DFT results

1. single-layer WSe2 with 2 additional O and 1 missing Se (structure 72385b): PBEsol energy from the start -0.24 eV
2. InSbO4 (P21/c), (011) surface: band alignment in G0W0 (on r²SCAN's bands) ionisation energy by G0W0 9.42 eV, electron affinity by G0W0 at the most stable face 6.15 eV